Relaxed structures from a DFT study of Ta(NtBu)(NEt2)3 adsorbed on Ge(100)-(2×1), with one H on each dimer atom

They can include metastable forms and reference structures, such as a clean host or a free molecule. Learned potentials proposed many of the starting structures, and made any amorphous part.

A slab (C16Ge112H87N4Ta), relaxed in r2SCAN+rVV10 with the first 64 atoms held:
220
Lattice="15.9997 0 0 0 15.9997 0 0 0 35" pbc="T T F"
H 0.803 2 5
H 3.196 2 5
H 4.803 2 5
H 7.196 2 5
H 8.803 2 5
H 11.196 2 5
H 12.803 2 5
H 15.196 2 5
H 0.8 6 5.007
H 3.2 6 5.007
H 4.8 6 5.007
H 7.2 6 5.007
H 8.8 6 5.007
H 11.2 6 5.007
H 12.8 6 5.007
H 15.2 6 5.007
H 0.803 10 5
H 3.196 10 5
H 4.803 10 5
H 7.196 10 5
H 8.803 10 5
H 11.196 10 5
H 12.803 10 5
H 15.196 10 5
H 0.8 14 5.007
H 3.2 14 5.007
H 4.8 14 5.007
H 7.2 14 5.007
H 8.8 14 5.007
H 11.2 14 5.007
H 12.8 14 5.007
H 15.2 14 5.007
Ge 2 2 5.937
Ge 6 2 5.937
Ge 10 2 5.937
Ge 14 2 5.937
Ge 2 6 5.937
Ge 6 6 5.937
Ge 10 6 5.937
Ge 14 6 5.937
Ge 2 10 5.937
Ge 6 10 5.937
Ge 10 10 5.937
Ge 14 10 5.937
Ge 2 14 5.937
Ge 6 14 5.937
Ge 10 14 5.937
Ge 14 14 5.937
Ge 2 0 7.352
Ge 6 0 7.352
Ge 10 0 7.352
Ge 14 0 7.352
Ge 2 4 7.352
Ge 6 4 7.352
Ge 10 4 7.352
Ge 14 4 7.352
Ge 2 8 7.352
Ge 6 8 7.352
Ge 10 8 7.352
Ge 14 8 7.352
Ge 2 12 7.352
Ge 6 12 7.352
Ge 10 12 7.352
Ge 14 12 7.352
Ge 0 0.034 8.758
Ge 4 0.032 8.76
Ge 8 0.03 8.762
Ge 12 0.034 8.759
Ge 0.001 3.97 8.759
Ge 4 3.967 8.76
Ge 8 3.968 8.761
Ge 11.999 3.968 8.761
Ge 0.001 8.032 8.759
Ge 4 8.028 8.759
Ge 8 8.03 8.761
Ge 12.001 8.031 8.758
Ge 0 11.969 8.759
Ge 3.998 11.966 8.757
Ge 8 11.97 8.76
Ge 12 11.97 8.758
Ge 0.004 6.001 10.086
Ge 4.003 5.997 10.088
Ge 8.002 5.998 10.089
Ge 12.001 6 10.086
Ge 3.996 13.996 10.081
Ge 7.999 13.999 10.091
Ge 11.999 14.003 10.084
Ge 15.998 14.001 10.082
Ge 0.001 2.002 10.257
Ge 4.002 2 10.26
Ge 8 2 10.261
Ge 11.996 2.001 10.262
Ge 0.001 10 10.256
Ge 3.998 9.998 10.253
Ge 8 10.001 10.257
Ge 12.003 10 10.252
Ge 14.003 6.004 11.447
Ge 1.996 14.001 11.444
Ge 5.992 13.992 11.445
Ge 13.999 14.003 11.445
Ge 2.003 5.999 11.452
Ge 6.002 5.994 11.454
Ge 10.003 5.999 11.452
Ge 10.004 14.007 11.451
Ge 2.001 2.001 11.72
Ge 6.002 1.997 11.726
Ge 9.997 1.999 11.73
Ge 14 2.003 11.717
Ge 2 9.999 11.717
Ge 5.995 9.997 11.713
Ge 10.006 10.002 11.711
Ge 14.001 10.003 11.717
Ge 2.003 4.117 13.013
Ge 6.006 4.115 13.021
Ge 10.003 4.12 13.019
Ge 14.004 4.122 13.004
Ge 2.003 7.882 13.01
Ge 5.998 7.884 13.004
Ge 10.005 7.889 13.003
Ge 14.003 7.886 13.006
Ge 1.995 12.119 13.001
Ge 5.992 12.108 13.007
Ge 10.008 12.118 12.999
Ge 13.999 12.122 13.005
Ge 1.998 15.881 13.005
Ge 6 15.871 13.002
Ge 9.986 15.881 13.024
Ge 13.999 15.884 13.004
Ge 8.003 12.742 14.244
Ge 0.002 4.754 14.27
Ge 4.004 4.752 14.277
Ge 8.006 4.774 14.275
Ge 12.009 4.761 14.267
Ge 0.002 7.25 14.27
Ge 4.003 7.248 14.272
Ge 8.003 7.266 14.262
Ge 12.003 7.256 14.266
Ge -0.001 12.754 14.267
Ge 3.991 12.753 14.266
Ge 12.003 12.759 14.27
Ge 3.998 15.247 14.264
Ge 7.983 15.232 14.276
Ge 15.998 15.249 14.268
Ge 12 15.257 14.269
H 4.003 4.218 15.722
H 12.03 4.237 15.712
H 15.996 4.219 15.713
H 8.014 4.277 15.728
H 0 7.786 15.712
H 4.005 7.787 15.714
H 8.002 7.801 15.704
H 12.002 7.791 15.709
H -0.001 12.217 15.709
H 3.963 12.218 15.708
H 8.027 12.186 15.678
H 12.017 12.22 15.712
H 7.912 15.727 15.735
H 3.986 15.78 15.707
H 12.023 15.802 15.708
H 15.998 15.785 15.711
H 8.981 1.921 15.899
H 6.671 1.922 16.077
H 9.887 0.73 16.823
C 9.187 1.566 16.923
H 5.996 11.787 17.018
H 10.599 14.219 17.022
H 6.768 14.113 17.069
C 6.813 1.932 17.175
H 10.759 3.026 17.221
H 8.897 13.913 17.248
H 7.031 2.979 17.437
H 10.029 11.787 17.399
N 7.938 1.075 17.51
H 5.247 0.491 17.573
H 4.706 2.175 17.559
H 5.102 14.049 17.572
C 9.855 2.676 17.725
C 9.861 13.907 17.777
C 5.522 1.51 17.85
H 9.192 3.534 17.857
C 6.119 13.765 17.885
C 6.21 12.246 17.985
H 12.512 14.705 18.143
C 10.161 12.483 18.229
H 7.21 11.939 18.297
H 12.031 0.388 18.394
H 11.188 12.382 18.584
H 10.131 2.309 18.717
H 5.491 11.849 18.703
H 5.618 1.549 18.939
N 9.79 14.886 18.86
C 12.22 15.438 18.899
H 9.489 12.192 19.04
N 6.491 14.474 19.107
Ta 8.023 15.754 19.054
H 3.702 13.972 19.291
H 13.067 15.569 19.573
C 10.989 14.991 19.682
H 4.091 15.607 19.843
C 4.186 14.546 20.085
H 11.2 14.032 20.175
C 5.652 14.164 20.262
H 8.435 3.219 20.468
H 5.72 13.095 20.505
H 10.773 15.71 20.472
N 8.03 0.579 20.633
H 6.706 2.93 20.704
H 3.636 14.353 21.008
H 6.068 14.703 21.113
C 7.681 2.917 21.197
C 7.99 1.51 21.724
H 10.133 1.835 21.733
H 7.668 3.647 22.01
H 5.928 1.063 22.22
C 9.353 1.515 22.428
C 6.901 1.08 22.715
H 9.597 0.512 22.783
H 7.111 0.079 23.096
H 9.348 2.197 23.281
H 6.85 1.771 23.56

A slab (C16Ge112H87N4Ta), relaxed in r2SCAN+rVV10 with the first 64 atoms held:
220
Lattice="15.9997 0 0 0 15.9997 0 0 0 35" pbc="T T F"
H 0.803 2 5
H 3.196 2 5
H 4.803 2 5
H 7.196 2 5
H 8.803 2 5
H 11.196 2 5
H 12.803 2 5
H 15.196 2 5
H 0.8 6 5.007
H 3.2 6 5.007
H 4.8 6 5.007
H 7.2 6 5.007
H 8.8 6 5.007
H 11.2 6 5.007
H 12.8 6 5.007
H 15.2 6 5.007
H 0.803 10 5
H 3.196 10 5
H 4.803 10 5
H 7.196 10 5
H 8.803 10 5
H 11.196 10 5
H 12.803 10 5
H 15.196 10 5
H 0.8 14 5.007
H 3.2 14 5.007
H 4.8 14 5.007
H 7.2 14 5.007
H 8.8 14 5.007
H 11.2 14 5.007
H 12.8 14 5.007
H 15.2 14 5.007
Ge 2 2 5.937
Ge 6 2 5.937
Ge 10 2 5.937
Ge 14 2 5.937
Ge 2 6 5.937
Ge 6 6 5.937
Ge 10 6 5.937
Ge 14 6 5.937
Ge 2 10 5.937
Ge 6 10 5.937
Ge 10 10 5.937
Ge 14 10 5.937
Ge 2 14 5.937
Ge 6 14 5.937
Ge 10 14 5.937
Ge 14 14 5.937
Ge 2 0 7.352
Ge 6 0 7.352
Ge 10 0 7.352
Ge 14 0 7.352
Ge 2 4 7.352
Ge 6 4 7.352
Ge 10 4 7.352
Ge 14 4 7.352
Ge 2 8 7.352
Ge 6 8 7.352
Ge 10 8 7.352
Ge 14 8 7.352
Ge 2 12 7.352
Ge 6 12 7.352
Ge 10 12 7.352
Ge 14 12 7.352
Ge -0.001 0.03 8.758
Ge 4 0.025 8.759
Ge 7.999 0.029 8.761
Ge 12.001 0.031 8.757
Ge 0.001 3.967 8.755
Ge 3.998 3.968 8.755
Ge 8.001 3.972 8.76
Ge 11.999 3.973 8.758
Ge 0.001 8.033 8.76
Ge 4.001 8.035 8.763
Ge 8 8.036 8.764
Ge 11.999 8.035 8.762
Ge 0.001 11.968 8.758
Ge 4 11.966 8.76
Ge 8.001 11.969 8.763
Ge 11.999 11.968 8.761
Ge 0.004 5.998 10.079
Ge 3.997 5.999 10.08
Ge 8.002 6.004 10.09
Ge 11.996 6.004 10.087
Ge 4.004 13.993 10.089
Ge 7.998 13.998 10.093
Ge 12 14 10.085
Ge 15.998 13.997 10.084
Ge 3.995 1.999 10.246
Ge 12.004 2.002 10.248
Ge -0.001 2 10.251
Ge 8.001 2.001 10.252
Ge 0.003 10.003 10.258
Ge 4.006 10.004 10.268
Ge 7.998 10.004 10.269
Ge 11.993 10.002 10.266
Ge 2 6 11.447
Ge 5.994 5.996 11.442
Ge 14.004 5.993 11.437
Ge 1.998 13.999 11.444
Ge 13.999 13.996 11.449
Ge 10 6.012 11.461
Ge 5.999 13.985 11.462
Ge 10.004 14.005 11.45
Ge 1.997 2.001 11.709
Ge 5.993 1.997 11.699
Ge 10.008 2.003 11.706
Ge 14 1.999 11.712
Ge 2.002 10.003 11.724
Ge 6.003 10.011 11.744
Ge 9.994 10.007 11.74
Ge 14.001 10.006 11.717
Ge 1.998 4.115 13.002
Ge 5.992 4.105 12.992
Ge 10.006 4.113 13
Ge 14.002 4.115 13.002
Ge 2.002 7.881 13.01
Ge 5.995 7.874 13.005
Ge 9.995 7.887 13.042
Ge 14.01 7.879 12.984
Ge 2.002 12.124 13.01
Ge 9.994 12.135 13.023
Ge 13.997 12.12 13.018
Ge 1.996 15.885 12.995
Ge 5.992 15.888 12.989
Ge 10.005 15.894 13
Ge 14 15.882 13
Ge 6.011 12.126 13.062
Ge 7.996 4.715 14.249
Ge 3.999 4.74 14.262
Ge 12.004 4.749 14.265
Ge 0 4.75 14.265
Ge 3.999 7.234 14.27
Ge 7.979 7.201 14.264
Ge 12.024 7.244 14.255
Ge 15.998 7.245 14.263
Ge 0.002 12.758 14.271
Ge 3.988 12.774 14.288
Ge 8.019 12.799 14.311
Ge 11.996 12.762 14.281
Ge 0.001 15.254 14.263
Ge 3.994 15.27 14.259
Ge 7.995 15.294 14.25
Ge 12.004 15.259 14.268
H -0.001 4.215 15.707
H 4.002 4.201 15.704
H 7.992 4.186 15.694
H 12.006 4.218 15.709
H 7.91 7.67 15.722
H 3.995 7.755 15.717
H 12.103 7.784 15.692
H 15.987 7.783 15.705
H 0.004 12.228 15.716
H 11.99 12.231 15.728
H 3.943 12.263 15.737
H 0.002 15.794 15.704
H 3.977 15.836 15.687
H 12.03 15.811 15.703
H 7.982 15.898 15.66
H 6.71 9.959 15.751
H 8.079 12.307 15.766
H 8.922 9.591 16.13
H 5.211 9.78 16.666
C 6.203 10.238 16.679
H 6.085 11.323 16.685
H 9.546 14.495 16.855
H 10.464 7.882 17.003
H 10.179 10.394 17.036
H 5.962 13.782 16.981
C 9.32 9.723 17.148
H 10.301 15.947 17.538
H 6.812 15.221 17.563
C 9.788 8.38 17.7
H 5.051 15.107 17.731
H 11.813 13.994 17.756
C 5.984 14.541 17.769
C 9.897 14.962 17.779
H 8.948 7.707 17.881
H 7.047 8.694 17.924
C 6.987 9.792 17.907
N 8.326 10.366 17.998
H 12.221 11.767 18.198
C 10.951 14.098 18.434
H 9.033 15.081 18.434
H 10.313 8.516 18.649
H 4.9 12.188 18.632
H 6.429 10.075 18.806
N 10.46 12.767 18.752
H 11.101 10.812 19.135
C 11.532 11.823 19.056
C 6.161 13.878 19.14
Ta 8.704 11.93 19.189
N 7.378 13.119 19.157
H 11.328 14.6 19.336
C 4.969 12.95 19.411
H 4.032 13.512 19.428
H 7.079 15.622 20.044
C 6.226 14.965 20.221
H 5.315 15.569 20.224
C 12.305 12.121 20.335
H 12.847 13.064 20.261
H 8.112 8.605 20.431
H 5.091 12.447 20.373
H 13.034 11.333 20.535
H 10.231 9.852 20.725
N 8.676 11.229 21.06
H 11.618 12.184 21.181
H 6.346 14.512 21.207
C 8.518 8.774 21.43
C 9.403 10.016 21.424
H 9.083 7.888 21.73
H 7.08 12.329 21.832
H 7.682 8.892 22.121
C 7.985 11.837 22.195
H 9.117 13.671 22.258
H 9.874 10.148 22.409
H 7.662 11.053 22.892
C 8.85 12.853 22.931
H 9.774 12.396 23.292
H 8.322 13.271 23.792

A slab (C16Ge112H87N4Ta), relaxed in r2SCAN+rVV10 with the first 64 atoms held:
220
Lattice="15.9997 0 0 0 15.9997 0 0 0 35" pbc="T T F"
H 0.803 2 5
H 3.196 2 5
H 4.803 2 5
H 7.196 2 5
H 8.803 2 5
H 11.196 2 5
H 12.803 2 5
H 15.196 2 5
H 0.8 6 5.007
H 3.2 6 5.007
H 4.8 6 5.007
H 7.2 6 5.007
H 8.8 6 5.007
H 11.2 6 5.007
H 12.8 6 5.007
H 15.2 6 5.007
H 0.803 10 5
H 3.196 10 5
H 4.803 10 5
H 7.196 10 5
H 8.803 10 5
H 11.196 10 5
H 12.803 10 5
H 15.196 10 5
H 0.8 14 5.007
H 3.2 14 5.007
H 4.8 14 5.007
H 7.2 14 5.007
H 8.8 14 5.007
H 11.2 14 5.007
H 12.8 14 5.007
H 15.2 14 5.007
Ge 2 2 5.937
Ge 6 2 5.937
Ge 10 2 5.937
Ge 14 2 5.937
Ge 2 6 5.937
Ge 6 6 5.937
Ge 10 6 5.937
Ge 14 6 5.937
Ge 2 10 5.937
Ge 6 10 5.937
Ge 10 10 5.937
Ge 14 10 5.937
Ge 2 14 5.937
Ge 6 14 5.937
Ge 10 14 5.937
Ge 14 14 5.937
Ge 2 0 7.352
Ge 6 0 7.352
Ge 10 0 7.352
Ge 14 0 7.352
Ge 2 4 7.352
Ge 6 4 7.352
Ge 10 4 7.352
Ge 14 4 7.352
Ge 2 8 7.352
Ge 6 8 7.352
Ge 10 8 7.352
Ge 14 8 7.352
Ge 2 12 7.352
Ge 6 12 7.352
Ge 10 12 7.352
Ge 14 12 7.352
Ge 0 0.035 8.756
Ge 4.001 0.033 8.761
Ge 8.001 0.033 8.764
Ge 11.998 0.033 8.762
Ge 0 3.969 8.758
Ge 4.001 3.967 8.761
Ge 8.001 3.965 8.764
Ge 11.998 3.966 8.763
Ge 0.001 8.029 8.755
Ge 4 8.031 8.758
Ge 8 8.03 8.76
Ge 11.999 8.029 8.759
Ge 0.001 11.965 8.752
Ge 4.001 11.97 8.758
Ge 8 11.972 8.761
Ge 11.999 11.971 8.759
Ge 0.003 6 10.083
Ge 4 6 10.084
Ge 8.002 5.998 10.088
Ge 11.998 5.998 10.088
Ge -0.001 13.998 10.069
Ge 4.004 14.001 10.087
Ge 8 14.003 10.093
Ge 11.993 14.002 10.089
Ge 0.004 9.997 10.246
Ge 4.005 1.999 10.263
Ge 8.005 1.998 10.271
Ge 11.992 1.999 10.268
Ge 15.997 2.003 10.255
Ge 3.998 10 10.25
Ge 7.998 10.001 10.253
Ge 12 10 10.25
Ge 2.001 5.999 11.449
Ge 5.999 6.002 11.448
Ge 14.002 6.002 11.444
Ge 1.993 13.995 11.431
Ge 14.005 13.998 11.432
Ge 10 5.995 11.457
Ge 6.001 14.004 11.459
Ge 9.997 14.005 11.463
Ge 1.998 2.003 11.714
Ge 6.004 1.997 11.734
Ge 13.998 2 11.72
Ge 1.999 9.997 11.711
Ge 5.995 10.003 11.711
Ge 10 10.001 11.708
Ge 14.006 9.998 11.702
Ge 9.999 1.995 11.751
Ge 2.001 4.118 13.011
Ge 6.003 4.124 13.012
Ge 9.999 4.123 13.038
Ge 14.003 4.122 13.005
Ge 2.001 7.883 13.005
Ge 5.996 7.89 13
Ge 10 7.891 12.999
Ge 14.006 7.889 12.997
Ge 1.995 12.116 12.991
Ge 5.997 12.113 13.007
Ge 9.998 12.108 13.004
Ge 14.009 12.112 12.982
Ge 1.989 15.877 12.984
Ge 6.006 15.878 13.034
Ge 9.995 15.872 13.05
Ge 14.003 15.874 12.995
Ge 12.014 12.722 14.247
Ge 0.001 4.756 14.269
Ge 4.002 4.756 14.27
Ge 7.991 4.782 14.281
Ge 12.015 4.782 14.269
Ge 0.001 7.252 14.266
Ge 4.001 7.252 14.267
Ge 7.998 7.273 14.261
Ge 12.004 7.272 14.257
Ge -0.001 12.747 14.257
Ge 3.988 12.747 14.258
Ge 7.998 12.726 14.273
Ge 0 15.242 14.259
Ge 3.977 15.246 14.252
Ge 7.993 15.216 14.313
Ge 12.021 15.217 14.268
H 4.002 4.223 15.715
H 15.996 4.222 15.712
H 7.958 4.291 15.735
H 12.054 4.283 15.724
H 4.001 7.791 15.709
H 7.997 7.814 15.701
H 12.007 7.808 15.7
H 15.998 7.791 15.707
H 12.047 12.149 15.672
H 3.964 12.191 15.69
H 7.994 12.174 15.708
H 15.995 12.207 15.698
H 12.081 15.736 15.712
H 0.003 15.78 15.701
H 3.915 15.809 15.681
H 7.981 15.693 15.774
H 10.306 2.839 15.927
H 10.189 1.071 16.007
H 8.742 2.06 16.248
C 9.817 2.003 16.435
H 5.744 0.314 16.889
H 10.288 14.572 16.983
H 6.157 13.58 17.078
H 10.295 12.826 17.153
H 4.566 14.333 17.256
H 12.579 13.768 17.507
H 12.143 2.742 17.727
C 10.417 13.765 17.71
H 11.978 0.977 17.763
H 6.64 1.54 17.768
C 5.337 13.763 17.777
C 5.942 0.71 17.896
H 4.228 2.019 17.859
C 10.095 2.036 17.94
H 9.038 11.214 17.895
H 10.081 4.209 18.069
H 4.902 12.803 18.06
C 11.603 1.91 18.187
C 11.824 13.839 18.295
H 8.506 3.448 18.367
H 7.478 11.898 18.35
C 4.637 1.227 18.49
C 9.581 3.354 18.532
H 3.881 0.442 18.56
N 9.413 0.938 18.558
C 8.44 11.56 18.74
N 9.367 13.89 18.714
N 6.614 15.709 18.712
H 11.957 14.789 18.817
H 12.01 13.029 19.004
C 5.841 14.508 19.006
H 11.811 1.908 19.259
Ta 8.513 15.603 19.306
H 8.268 10.701 19.394
H 4.801 1.633 19.49
C 9.141 12.682 19.5
H 9.765 3.381 19.608
H 6.483 13.822 19.581
H 4.997 14.737 19.673
H 10.089 12.308 19.913
H 8.537 12.946 20.379
N 8.645 15.825 21.285
H 10.035 1.372 21.355
H 7.192 14.349 21.637
H 11.32 15.265 21.61
H 6.006 0.521 21.677
C 9.658 0.584 22.011
C 7.646 15.207 22.151
C 10.821 15.711 22.473
C 6.534 0.165 22.564
H 9.205 1.084 22.878
H 11.554 0.297 23.034
H 8.133 14.785 23.041
H 6.936 1.034 23.088
H 10.475 14.899 23.117
H 5.816 15.674 23.227

A slab (C16Ge112H87N4Ta), relaxed in r2SCAN+rVV10 with the first 64 atoms held:
220
Lattice="15.9997 0 0 0 15.9997 0 0 0 35" pbc="T T F"
H 0.803 2 5
H 3.196 2 5
H 4.803 2 5
H 7.196 2 5
H 8.803 2 5
H 11.196 2 5
H 12.803 2 5
H 15.196 2 5
H 0.8 6 5.007
H 3.2 6 5.007
H 4.8 6 5.007
H 7.2 6 5.007
H 8.8 6 5.007
H 11.2 6 5.007
H 12.8 6 5.007
H 15.2 6 5.007
H 0.803 10 5
H 3.196 10 5
H 4.803 10 5
H 7.196 10 5
H 8.803 10 5
H 11.196 10 5
H 12.803 10 5
H 15.196 10 5
H 0.8 14 5.007
H 3.2 14 5.007
H 4.8 14 5.007
H 7.2 14 5.007
H 8.8 14 5.007
H 11.2 14 5.007
H 12.8 14 5.007
H 15.2 14 5.007
Ge 2 2 5.937
Ge 6 2 5.937
Ge 10 2 5.937
Ge 14 2 5.937
Ge 2 6 5.937
Ge 6 6 5.937
Ge 10 6 5.937
Ge 14 6 5.937
Ge 2 10 5.937
Ge 6 10 5.937
Ge 10 10 5.937
Ge 14 10 5.937
Ge 2 14 5.937
Ge 6 14 5.937
Ge 10 14 5.937
Ge 14 14 5.937
Ge 2 0 7.352
Ge 6 0 7.352
Ge 10 0 7.352
Ge 14 0 7.352
Ge 2 4 7.352
Ge 6 4 7.352
Ge 10 4 7.352
Ge 14 4 7.352
Ge 2 8 7.352
Ge 6 8 7.352
Ge 10 8 7.352
Ge 14 8 7.352
Ge 2 12 7.352
Ge 6 12 7.352
Ge 10 12 7.352
Ge 14 12 7.352
Ge 0.001 0.033 8.761
Ge 4 0.034 8.763
Ge 7.998 0.033 8.762
Ge 12 0.03 8.758
Ge 0.001 3.967 8.76
Ge 4.001 3.968 8.764
Ge 7.998 3.967 8.762
Ge 12 3.966 8.757
Ge 0 8.03 8.758
Ge 4 8.028 8.76
Ge 7.999 8.028 8.759
Ge 12.001 8.033 8.754
Ge 0 11.97 8.758
Ge 4 11.969 8.761
Ge 8 11.969 8.759
Ge 12.001 11.968 8.757
Ge 0.001 5.999 10.084
Ge 4.001 5.999 10.092
Ge 7.995 5.998 10.09
Ge 12.002 6.001 10.075
Ge 0.002 14.001 10.086
Ge 4.001 14.002 10.089
Ge 7.999 14 10.087
Ge 12.001 13.998 10.082
Ge 0.005 2 10.262
Ge 4.003 2 10.267
Ge 7.993 2 10.266
Ge 12 1.997 10.254
Ge 4 9.998 10.255
Ge 8.001 9.999 10.252
Ge 12.002 9.999 10.251
Ge 15.997 10 10.25
Ge 10.005 6.002 11.436
Ge 13.997 6 11.44
Ge 10.002 13.996 11.445
Ge 14 13.998 11.447
Ge 1.998 5.998 11.45
Ge 5.998 5.996 11.463
Ge 2 14.001 11.452
Ge 6.001 14.003 11.455
Ge 2.004 2.004 11.732
Ge 5.997 2.003 11.744
Ge 10.001 1.997 11.716
Ge 13.999 1.999 11.717
Ge 1.994 9.999 11.709
Ge 6.003 9.996 11.712
Ge 10.004 9.997 11.709
Ge 13.999 9.998 11.714
Ge 2.002 4.125 13.023
Ge 5.99 4.125 13.042
Ge 10.006 4.121 12.99
Ge 13.997 4.12 12.998
Ge 1.991 7.887 12.999
Ge 6.002 7.888 13.013
Ge 10.005 7.882 12.996
Ge 13.999 7.88 13.001
Ge 1.996 12.111 13.001
Ge 6.001 12.108 12.999
Ge 10.005 12.11 12.999
Ge 14 12.114 13.004
Ge 2.002 15.88 13.02
Ge 6.001 15.877 13.031
Ge 10.004 15.877 13.005
Ge 13.999 15.88 13.005
Ge 15.989 4.75 14.268
Ge 3.986 4.786 14.298
Ge 8.019 4.761 14.257
Ge 11.999 4.752 14.262
Ge 12 7.247 14.263
Ge 15.995 7.25 14.267
Ge 3.991 7.275 14.264
Ge 8.011 7.254 14.264
Ge 0 12.745 14.267
Ge 3.999 12.726 14.261
Ge 8.004 12.73 14.259
Ge 12.001 12.747 14.266
Ge 3.997 15.217 14.277
Ge 8.012 15.221 14.269
Ge 12.002 15.242 14.268
Ge 15.996 15.24 14.268
H 5.135 2.008 15.531
H 8.081 4.23 15.695
H 11.993 4.214 15.704
H 15.962 4.186 15.697
H 3.977 7.83 15.7
H 8.038 7.789 15.706
H 11.997 7.784 15.705
H 15.99 7.813 15.697
H 0 12.209 15.709
H 3.999 12.189 15.703
H 8.005 12.195 15.702
H 11.999 12.21 15.708
H 3.983 15.712 15.732
H 8.047 15.721 15.723
H 12 15.778 15.71
H 15.98 15.768 15.712
H 3.965 4.302 15.756
H 6.679 1.463 16.195
H 2.997 1.959 16.268
C 5.821 2.116 16.375
H 6.168 3.15 16.401
H 6.616 5.836 16.926
H 1.551 5.758 17.051
H 2.137 3.152 17.229
C 2.772 2.266 17.301
H 4.923 6.068 17.307
H 6.024 8.231 17.398
H 1.096 0.902 17.461
H 4.827 0.719 17.698
C 5.138 1.774 17.692
C 5.927 6.101 17.745
H 0.139 6.484 17.843
H 8.634 5.334 17.872
C 2.008 1.152 18.008
N 4 2.639 17.991
C 0.955 5.769 17.968
H 3.047 7.54 18.025
H 2.606 0.241 18.087
H 8.218 3.639 18.142
H 0.53 4.774 18.111
C 6.218 7.524 18.208
H 5.883 1.861 18.495
H 7.259 7.65 18.511
C 8.423 4.589 18.642
N 5.978 5.096 18.801
H 1.662 8.287 18.841
C 2.446 7.531 18.937
H 1.734 1.468 19.016
H 5.578 7.785 19.053
H 9.325 4.475 19.247
C 1.842 6.14 19.16
Ta 4.312 4.102 19.317
N 2.885 5.165 19.28
C 7.244 5.005 19.516
H 3.09 7.8 19.775
H 7.479 5.958 20.011
H 7.123 4.278 20.326
H 4.16 0.75 20.373
C 1.003 6.144 20.444
H 0.185 6.865 20.374
H 6.124 2.258 20.591
H 0.582 5.152 20.62
N 4.445 3.383 21.159
C 4.641 0.9 21.341
H 1.628 6.41 21.299
C 5.346 2.251 21.367
H 5.35 0.086 21.51
H 2.77 4.241 22.04
H 3.871 0.841 22.111
H 5.889 2.382 22.313
C 3.708 3.782 22.354
H 4.691 5.678 22.652
H 3.448 2.895 22.946
C 4.494 4.764 23.216
H 5.453 4.345 23.525
H 3.935 5.026 24.118

The free adsorbate (C16H39N4Ta), relaxed in r2SCAN+rVV10:
60
C16H39N4Ta
Ta 0.005 -0.076 0.057
C -3.415 1.516 -1.288
C -2.497 1.925 -0.129
C -1.911 3.315 -0.405
C -3.305 1.96 1.174
N -1.439 0.967 -0.001
H -2.848 1.47 -2.22
H -4.23 2.233 -1.411
H -3.845 0.531 -1.097
H -2.703 4.062 -0.502
H -1.329 3.303 -1.328
H -1.252 3.61 0.413
H -2.663 2.257 2.006
H -3.712 0.971 1.39
H -4.132 2.671 1.103
C -2.243 -3.039 -1.197
C -1.511 -1.926 -1.939
N -0.27 -1.53 -1.282
C 0.88 -2.347 -1.661
C 1.507 -1.92 -2.984
H -2.517 -2.7 -0.196
H -1.617 -3.928 -1.093
H -3.153 -3.33 -1.727
H -2.159 -1.051 -2.008
H -1.301 -2.247 -2.969
H 0.591 -3.407 -1.703
H 1.647 -2.285 -0.877
H 0.781 -1.968 -3.797
H 2.349 -2.565 -3.246
H 1.865 -0.892 -2.907
C 4.084 0.213 -0.548
C 2.94 0.778 0.29
N 1.683 0.906 -0.436
C 1.685 1.887 -1.517
C 1.926 3.322 -1.064
H 4.977 0.082 0.066
H 4.347 0.876 -1.373
H 3.81 -0.756 -0.97
H 3.244 1.744 0.715
H 2.769 0.124 1.15
H 2.43 1.614 -2.279
H 0.713 1.828 -2.018
H 2.932 3.459 -0.664
H 1.811 4.009 -1.905
H 1.208 3.6 -0.29
C 0.214 0.572 3.954
C -0.586 -0.407 3.101
N 0.133 -0.806 1.897
C 1.037 -1.938 2.085
C 0.332 -3.29 2.084
H -0.332 0.834 4.864
H 0.406 1.486 3.39
H 1.176 0.149 4.251
H -1.526 0.056 2.8
H -0.842 -1.293 3.697
H 1.791 -1.936 1.285
H 1.609 -1.805 3.014
H 1.045 -4.101 2.244
H -0.421 -3.343 2.871
H -0.168 -3.445 1.127
